Calculated properties

Compound; Space group; System; Theory; Remark; Result; observed
Lu2CdS4; Fd-3m; neutral Cd on the S site, 28-atom cell, from the pure elements; PET-OMat-S (machine-learned potential); -; defect formation energy 4.38 eV; -
δ-MoN; P63mc; -; PW91; -; density of states within about 0.4 eV of the Fermi level 0.399 states/eV per atom; -
Cs2Rb; Fmmm; (010)-oriented surface, 18.9 Å film; DFT-PBE; doubtful: it includes the strain energy of another functional's geometry; surface energy 0.07 J/m2; -
K4BrCl3; Pm-3m; -; DFT-PBEsol; -; "highest zone-centre vibration of the computed cell 152.2 cm⁻¹; energy of mixing from KCl and KBr in the Fm-3m structure 7.426 meV/atom"; -
scheelite-type SrWO4; -; (001)-oriented surface, 11.8 Å film; DFT-r2SCAN; -; ionization energy 7.52 eV; -
Cs2PtC2; P-3m1; (11-20)-oriented surface, 8.6 Å film; DFT-r2SCAN; -; electron affinity 1.25 eV; -
Sn3SeTe2; C2/m; (010)-oriented surface, 13.1 Å film; TPSS; -; electron affinity 3.86 eV; -
α-KBH4; F-43m; -; MACE-MPA-0 (machine-learned potential); -; energy of formation -0.47 eV/atom; formation enthalpy -227 kJ/mol, or -0.392 eV/atom (cubic, 298 K)
Li3Cl2I; I4/mmm; (110) surface, 13.7 Å film; DFT-PBEsol; -; ionization energy 6.17 eV; -
NiCuO4; Imma; -; DFT-PBE; doubtful: it includes the strain energy of another functional's geometry; energy of formation -0.37 eV/atom; -
Bi2Sb2Se3Te3; P-1; substitutional P on the Se site (3-fold site), 1 in 9; DFT (LDA); -; theoretical gap between filled and empty levels 0.000 eV; -
W2Mo; Fmmm; (010)-oriented surface, 11.1 Å film; DFT-PBE; doubtful: it includes the strain energy of another functional's geometry; surface energy 3.09 J/m2; -
Hf2SeSTe2; -; isolated sheet; DFT-PBEsol; doubtful; work function 4.83 eV; -
Ge9Si; Cm; neutral Ge vacancy (site 5 of 9), 30-atom cell; DFT-r2SCAN; -; "theoretical widest gap near the Fermi level 0.202 eV; theoretical gap between filled and empty levels 0.000 eV"; -
NbMoS3Se; P3m1; substitutional Cl on the S site (site 2 of 6), 5.56% Cl; GFN1-xTB (tight binding); doubtful: it relaxed to a cell whose proportions differ from the given one's by over 8%; density of states within about 0.4 eV of the Fermi level 0.568 states/eV per atom; -
TaWS2Se2; P3m1; substitutional As on the S site (next to 3 Ta), 1 in 8; PBE+D3(BJ); -; "lattice constant a 3.291 Å; lattice constant c 12.43 Å; mean distance from the doped site to its 3 nearest neighbours 2.571 Å; change in volume per atom 0.496 %"; -
HfSnO4; Cmmm; (010)-oriented surface, 3.4 Å film; DFT-PBEsol; -; work function 5.93 eV; -
Cu2InGaS4; I-4; neutral Cu vacancy (site 1 of 2), 32-atom cell, from the pure elements; DFT-PBE; -; defect formation energy 0.73 eV; -
WMoN2; P3m1; -; DFT-PBE; -; density of states within about 0.4 eV of the Fermi level 0.396 states/eV per atom; -
Si-XII; -; substitutional As (site 1 of 2), 1 in 32; PET-OMat-S (machine-learned potential); -; substitution energy 0.12 eV; -
Li2TaNbO6; R-3; -; DFT-PBEsol; -; energy of formation -2.68 eV/atom; -
TaWGeSi3; Amm2; (010)-oriented surface, 4.6 Å film; MS2; doubtful: it includes the strain energy of another functional's geometry; surface energy 2.24 J/m2; -
Cd2Zn2Se3Te; Cm; -; DFT-PBEsol; -; energy of formation -0.51 eV/atom; -
clausthalite (PbSe); -; (001)-oriented surface, 9.2 Å film; DFT-PBEsol; -; theoretical band gap 0.68 eV; bulk PbSe (halite, Fm-3m): band gap 0.27 eV
D019 NbCo3; -; substitutional Ti on the Nb site, 1 in 6; DFT (LDA); doubtful: the average over energy may be far from the value at the Fermi level itself, and can even change the other way; density of states within about 0.4 eV of the Fermi level 1.285 states/eV per atom; -
GeSi5N8; Pm; neutral Ge-on-Si antisite (site 2 of 5), 28-atom cell, from the pure elements; DFT-PBEsol; doubtful: it includes the strain energy of another functional's geometry; defect formation energy 2.55 eV; -
Ga3AlO6; Cm; -; DFT-PBEsol; -; volume 10.2 Å³/atom; -
monoclinic CoGe; -; (110)-oriented surface, 10.6 Å film; BLYP; -; work function 4.42 eV; -
Ga3Al2P3As2; R3m; (11-20)-oriented surface, 7.8 Å film; DFT (LDA); -; "mean distance to the nearest neighbour 2.345 Å; distance between the film's outermost nuclei 6.563 Å; shortest distance between two atoms 2.299 Å"; -
Be2GaTi3; P-3m1; neutral Ga on the Be site, 36-atom cell, from the pure elements; DFT-PBEsol; -; defect formation energy -0.46 eV; -
Si4GeSn3; P2; substitutional Bi on the Si site (site 1 of 3), 12.5% Bi; DFT-r2SCAN; -; density of states within about 0.4 eV of the Fermi level 0.163 states/eV per atom; -
W4SeTe7; Pm; neutral Te on the W site (site 2 of 4), 24-atom cell; vdW-DF-cx; -; theoretical gap between filled and empty levels 0.000 eV; -